According to HSE06 hybrid DFT, tetragonal ordered Ba2Mg0.5Zn0.5 (#123) has a lowest optical phonon at the zone centre (negative if imaginary) of 25.64 cm⁻¹.
According to r2SCAN meta-GGA, orthorhombic WP2 (tungsten diphosphide) (#36) ((001) in-plane biaxial strain of +2%, no out-of-plane cell relaxation) has a lowest optical phonon at the zone centre (negative if imaginary) of 152.2 cm⁻¹.
According to Stillinger-Weber (force field), rhombohedral CdHg6Se7 (#160) has a lowest optical phonon at the zone centre (negative if imaginary) of 19.92 cm⁻¹.
According to DFT (PBEsol), Mg3SSe2 (Immm) (at 5 GPa) has a lowest optical phonon at the zone centre (negative if imaginary) of 115.2 cm⁻¹, a mean lattice thermal conductivity at 300 K of 11.49 W/(m K) and a mean lattice thermal conductivity at 300 K with a single isotope of each element of 11.83 W/(m K).
At the PET-MAD-S 1.6 (machine-learned potential) level, tetragonal Au2BaMg2 (#139) shows a lowest optical phonon at the zone centre (negative if imaginary) of 69.81 cm⁻¹.
At the EAM (force field) level, WPt5 (P-62m) shows a lowest optical phonon at the zone centre (negative if imaginary) of 51.73 cm⁻¹.
At the DFT (PBEsol) level, orthorhombic ordered CaGe0.5Si0.5 (#38) shows a lowest optical phonon at the zone centre (negative if imaginary) of 118.7 cm⁻¹, an electron-phonon coupling constant λ of 0.274 and an electrons' mean free path at 300 K of 8.096 nm.
At the DFT (PBEsol) level, cubic C4HfTa3 (#221) shows a lowest optical phonon at the zone centre (negative if imaginary) of 156.9 cm⁻¹, an electron-phonon coupling constant λ of 0.662 and an electrons' mean free path at 300 K of 5.585 nm.
At the PET-OMAD-S (machine-learned potential) level, rhombohedral GaIn3LuN5 (#160) shows a lowest optical phonon at the zone centre (negative if imaginary) of 43.00 cm⁻¹.
According to HSE06 hybrid DFT, cubic strontium ferrate(IV) ((110) in-plane biaxial strain of +3%, no out-of-plane cell relaxation) has a lowest optical phonon at the zone centre (negative if imaginary) of 120.5 cm⁻¹.
According to HSE06 hybrid DFT, rhombohedral ordered In0.5Al0.5Sb (#160) has a lowest optical phonon at the zone centre (negative if imaginary) of 32.45 cm⁻¹.
At the BLYP level, Heusler AlRu2Ta (#225) shows a lowest optical phonon at the zone centre (negative if imaginary) of 150.2 cm⁻¹.
At the DFT (PBEsol) level, rhombohedral ordered Mg0.5Hg0.5Se0.75Te0.25 (#160) (at the lattice parameters of Cd2Hg2Se3Te) shows a lowest optical phonon at the zone centre (negative if imaginary) of 19.44 cm⁻¹.
According to DFT (PBEsol), rhombohedral Hg7Se6Te (#160) (at 1.5 GPa) has a lowest optical phonon at the zone centre (negative if imaginary) of 12.18 cm⁻¹.
According to optPBE-vdW, LaAuN (P4/nmm) has a lowest optical phonon at the zone centre (negative if imaginary) of 66.93 cm⁻¹.
According to DFT (PBEsol), tetragonal CaGaHf (#129) has a lowest optical phonon at the zone centre (negative if imaginary) of 90.35 cm⁻¹, a resistivity from phonons at 300 K (in the basal plane) of 36.44 μΩ cm, a resistivity from phonons at 300 K (along c) of 218.5 μΩ cm, an electron-phonon coupling constant λ of 0.393 and an electrons' mean free path at 300 K of 4.024 nm.
At the DFT (PBEsol) level, ScRhNiZn (F-43m) shows a lowest optical phonon at the zone centre (negative if imaginary) of 162.7 cm⁻¹, an electron-phonon coupling constant λ of 0.313 and an electrons' mean free path at 300 K of 9.973 nm.
At the DFT (PBEsol) level, orthorhombic CSi6Sn3 (#44) (at 4 GPa) shows a lowest optical phonon at the zone centre (negative if imaginary) of 45.46 cm⁻¹.
According to HSE06 hybrid DFT, rhombohedral CaLa2Ru (#166) has a lowest optical phonon at the zone centre (negative if imaginary) of 14.80 cm⁻¹.
At the DFT (PBEsol) level, tetragonal ordered Cd0.5Hg0.25Zn0.25S (#115) shows a lowest optical phonon at the zone centre (negative if imaginary) of 27.11 cm⁻¹.
According to DFT (PBEsol), cubic Cr4NbZr (#216) has a lowest optical phonon at the zone centre (negative if imaginary) of 192.0 cm⁻¹.
According to DFT (PBEsol), monoclinic As2AuGe (#12) (under biaxial strain of +1.5% in the (010) plane) has a lowest optical phonon at the zone centre (negative if imaginary) of 44.61 cm⁻¹.
At the r2SCAN meta-GGA level, monoclinic Pb2Sb2O7 (lead antimonate) (#12) (at the lattice parameters of Ca2Sb2O7) shows a lowest optical phonon at the zone centre (negative if imaginary) of -120.3 cm⁻¹.
According to HSE06 hybrid DFT, CuInTe2 (I-42d) (-1.5% biaxial strain in the (110) plane, other dimensions held) has a lowest optical phonon at the zone centre (negative if imaginary) of 49.03 cm⁻¹.
According to rev-vdW-DF2, 2H-tantalum disulfide (#194) (+3% [1-100] uniaxial strain) has a lowest optical phonon at the zone centre (negative if imaginary) of 23.80 cm⁻¹.
According to DFT (PBEsol), orthorhombic AlMnSn (#62) has a lowest optical phonon at the zone centre (negative if imaginary) of 95.52 cm⁻¹.
According to r2SCAN meta-GGA, trigonal As2Ga6P3Sb (#156) has a lowest optical phonon at the zone centre (negative if imaginary) of 38.54 cm⁻¹, a mean lattice thermal conductivity at 300 K of 24.02 W/(m K), a lattice thermal conductivity across the c axis at 300 K of 29.02 W/(m K) and a mean lattice thermal conductivity at 300 K with a single isotope of each element of 24.68 W/(m K).
At the PET-OMat-S (machine-learned potential) level, A15 IrV3 ([001], [110] shear strain component = +0.75%) shows a lowest optical phonon at the zone centre (negative if imaginary) of 130.9 cm⁻¹.
At the DFT (PBEsol) level, tetragonal NbNiSi (#139) shows a lowest optical phonon at the zone centre (negative if imaginary) of 158.1 cm⁻¹, a resistivity from phonons at 300 K (in the basal plane) of 33.73 μΩ cm, a resistivity from phonons at 300 K (along c) of 19.70 μΩ cm, an electron-phonon coupling constant λ of 0.229 and an electrons' mean free path at 300 K of 5.990 nm.
At the MACE-MPA-0 (machine-learned potential) level, hexagonal ordered V2In0.5Ga0.5C (#187) shows a lowest optical phonon at the zone centre (negative if imaginary) of 65.98 cm⁻¹.
According to PET-MAD-S 1.6 (machine-learned potential), tetragonal AgCuSe4SiZn (#82) ((100) in-plane biaxial strain of +1%, no out-of-plane cell relaxation) has a lowest optical phonon at the zone centre (negative if imaginary) of 48.60 cm⁻¹.
At the DFT (PBEsol) level, TaNb2Mo2Rh (I4mm) (at 16 GPa) shows a lowest optical phonon at the zone centre (negative if imaginary) of 81.79 cm⁻¹.